compound & space group & method & remark & result & observed \\
\hline
Mn2SbVO6 & P2_1/c & MACE-MPA-0 (machine-learned potential) & not the ground state & shear modulus (Hill average) 70.59 GPa; Young's modulus (Hill average) 186.1 GPa; Poisson's ratio (Hill average) 0.318; longitudinal speed of sound in a polycrystal 6.947 km/s; transverse speed of sound in a polycrystal 3.589 km/s; elastic Debye temperature 530.4 K & - \\
TaPt2Se3Te3 & Cm & MACE-MPA-0 (machine-learned potential) & - & shear modulus (Hill average) 13.78 GPa; Young's modulus (Hill average) 35.83 GPa; Poisson's ratio (Hill average) 0.300; longitudinal speed of sound in a polycrystal 2.424 km/s; transverse speed of sound in a polycrystal 1.296 km/s; elastic Debye temperature 144.1 K & - \\
ordered Ta1.5Nb1.5Pt & R32 & PET-OMAD-S (machine-learned potential) & - & shear modulus (Hill average) 86.58 GPa; Young's modulus (Hill average) 228.6 GPa; elastic constant C11 320.6 GPa; elastic constant C12 146.9 GPa; elastic constant C13 167.2 GPa; elastic constant C33 301.4 GPa & - \\
ScIn2CrO6 & R3 & DFT-r2SCAN & - & shear modulus (Hill average) 84.35 GPa; Young's modulus (Hill average) 220.3 GPa; elastic constant C11 326.1 GPa; elastic constant C12 160.4 GPa; elastic constant C13 127.3 GPa; elastic constant C33 247.8 GPa & - \\
RuTlF6 & R-3m & DFT-PBEsol & - & shear modulus (Hill average) 6.49 GPa; Young's modulus (Hill average) 17.30 GPa; elastic constant C11 28.03 GPa; elastic constant C12 14.33 GPa; elastic constant C13 9.23 GPa; elastic constant C33 32.85 GPa & - \\
InAlNSb & P3m1 & PET-OMAD-S (machine-learned potential) & - & shear modulus (Hill average) 15.92 GPa; Young's modulus (Hill average) 44.29 GPa; elastic constant C11 87.45 GPa; elastic constant C12 65.25 GPa; elastic constant C13 41.49 GPa; elastic constant C33 141.0 GPa & - \\
WRuNi2 & I4/mmm & MACE-MPA-0 (machine-learned potential) & - & shear modulus (Hill average) 106.0 GPa; Young's modulus (Hill average) 282.8 GPa; elastic constant C11 361.1 GPa; elastic constant C12 257.8 GPa; elastic constant C13 222.2 GPa; elastic constant C33 419.3 GPa & - \\
MgCu2SnSe4 & Pmn2_1 & DFT-PBEsol & - & shear modulus (Hill average) 19.96 GPa; Young's modulus (Hill average) 53.88 GPa; Poisson's ratio (Hill average) 0.350; longitudinal speed of sound in a polycrystal 4.096 km/s; transverse speed of sound in a polycrystal 1.969 km/s; elastic Debye temperature 229.7 K & - \\
Ni6AuAg3Sn2 & P3m1 & DFT-r2SCAN & - & shear modulus (Hill average) 45.03 GPa; Young's modulus (Hill average) 120.7 GPa; elastic constant C11 194.7 GPa; elastic constant C12 93.27 GPa; elastic constant C13 85.29 GPa; elastic constant C33 212.8 GPa & - \\
AsP3Te6 & Cm & r2SCAN+D3(BJ) & - & shear modulus (Hill average) 17.42 GPa; Young's modulus (Hill average) 42.99 GPa; highest zone-centre vibration of the computed cell 284.6 cm⁻¹; energy of mixing from As2Te3 and P2Te3 in the R-3m structure -2.084 meV/atom; Poisson's ratio (Hill average) 0.234 & - \\
Ir3Si2 & P-3m1 & PET-OMat-S (machine-learned potential) & - & shear modulus (Hill average) 105.5 GPa; Young's modulus (Hill average) 275.8 GPa; elastic constant C11 397.1 GPa; elastic constant C12 168.8 GPa; elastic constant C13 190.4 GPa; elastic constant C33 279.4 GPa & - \\
CoPt & P4/nmm & PET-OMat-S (machine-learned potential) & - & shear modulus (Hill average) 90.71 GPa; Young's modulus (Hill average) 237.6 GPa; elastic constant C11 382.4 GPa; elastic constant C12 103.2 GPa; elastic constant C13 158.9 GPa; elastic constant C33 272.4 GPa & CoPt (phase not stated): Young's modulus = 196.13 GPa (tempered after quenching, partly ordered) \\
Rh6CoPt2 & C2/m & MACE-MPA-0 (machine-learned potential) & - & shear modulus (Hill average) 128.5 GPa; Young's modulus (Hill average) 332.0 GPa; Poisson's ratio (Hill average) 0.292; longitudinal speed of sound in a polycrystal 5.622 km/s; transverse speed of sound in a polycrystal 3.047 km/s; elastic Debye temperature 417.8 K & - \\
InAl3As2Sb2 & Cmm2 & DFT-PBEsol & - & shear modulus (Hill average) 30.13 GPa; Young's modulus (Hill average) 77.10 GPa; Poisson's ratio (Hill average) 0.280; Vickers hardness (empirical estimate) 4.549 GPa & - \\
ordered Zr2.5Ti0.5GaC & Amm2 & SevenNet-l3i5 (machine-learned potential) & - & shear modulus (Hill average) 46.42 GPa; Young's modulus (Hill average) 123.3 GPa; highest zone-centre vibration of the computed cell 530.5 cm⁻¹; energy of mixing from Ti3GaC and Zr3GaC in the Cmcm structure 4.347 meV/atom; Poisson's ratio (Hill average) 0.328; longitudinal speed of sound in a polycrystal 5.341 km/s & - \\
Si6Ge5C & P31m & GFN1-xTB (tight binding) & - & shear modulus (Hill average) 45.40 GPa; Young's modulus (Hill average) 116.8 GPa; energy of mixing from SiC and SiGe in the P63mc structure 36.65 meV/atom; Poisson's ratio (Hill average) 0.286; Vickers hardness (empirical estimate) 6.855 GPa; longitudinal speed of sound in a polycrystal 6.433 km/s & - \\
MnPd4Cu3Ni & Fmm2 & MACE-MPA-0 (machine-learned potential) & - & shear modulus (Hill average) 59.91 GPa; Young's modulus (Hill average) 158.6 GPa; highest zone-centre vibration of the computed cell 235.1 cm⁻¹; energy of mixing from MnPd4Cu4 and MnPd4Ni4 in the I4/mmm structure 3.032 meV/atom; Poisson's ratio (Hill average) 0.324; longitudinal speed of sound in a polycrystal 4.844 km/s & - \\
MnRu2RhGa2 & C2/m & SevenNet-l3i5 (machine-learned potential) & not the ground state & shear modulus (Hill average) 51.31 GPa; Young's modulus (Hill average) 142.4 GPa; highest zone-centre vibration of the computed cell 225.8 cm⁻¹; energy of mixing from MnRh3Ga2 and MnRu3Ga2 in the Cmmm structure -7.508 meV/atom; Poisson's ratio (Hill average) 0.387; longitudinal speed of sound in a polycrystal 5.280 km/s & - \\
MgSc2B6 & P6/mmm & PET-OMat-S (machine-learned potential) & - & shear modulus (Hill average) 173.0 GPa; Young's modulus (Hill average) 388.7 GPa; elastic constant C11 465.6 GPa; elastic constant C12 49.57 GPa; elastic constant C13 44.71 GPa; elastic constant C33 352.7 GPa & - \\
In2SnO5 & Cmcm & MACE-MPA-0+D3(BJ) (machine-learned potential) & - & shear modulus (Hill average) 49.02 GPa; Young's modulus (Hill average) 131.9 GPa; Poisson's ratio (Hill average) 0.345; longitudinal speed of sound in a polycrystal 5.802 km/s; transverse speed of sound in a polycrystal 2.819 km/s; elastic Debye temperature 387.5 K & - \\
Ba2ScTiO6 & Fm-3m & MACE-MPA-0 (machine-learned potential) & - & shear modulus (Hill average) 66.99 GPa; Young's modulus (Hill average) 173.1 GPa; elastic constant C11 238.6 GPa; elastic constant C12 88.59 GPa; elastic constant C44 62.13 GPa; Poisson's ratio (Hill average) 0.292 & - \\
Y2ZrSb3 & I4/mmm & MACE-MPA-0 (machine-learned potential) & - & shear modulus (Hill average) 39.56 GPa; Young's modulus (Hill average) 98.79 GPa; elastic constant C11 114.5 GPa; elastic constant C12 67.21 GPa; elastic constant C13 14.72 GPa; elastic constant C33 167.3 GPa & - \\
Pt2Ag5 & C2/m & EAM (force field) & - & shear modulus (Hill average) 41.54 GPa; Young's modulus (Hill average) 112.6 GPa; Poisson's ratio (Hill average) 0.356; longitudinal speed of sound in a polycrystal 3.658 km/s; transverse speed of sound in a polycrystal 1.730 km/s; elastic Debye temperature 230.6 K & - \\
Co6Ni3Cu & Amm2 & SevenNet-0 (machine-learned potential) & - & shear modulus (Hill average) 65.28 GPa; Young's modulus (Hill average) 172.8 GPa; Poisson's ratio (Hill average) 0.324; longitudinal speed of sound in a polycrystal 5.280 km/s; transverse speed of sound in a polycrystal 2.694 km/s; elastic Debye temperature 404.7 K & - \\